First-principles data

PBEsol predicts that Ti2HgI2Br2 [C2/m, monoclinic] has a volume of 29 Å³/atom.
HISS+SOC predicts that ordered AgInTe1.5Se0.5 [C2, monoclinic] has a computed band gap of 1.1 eV.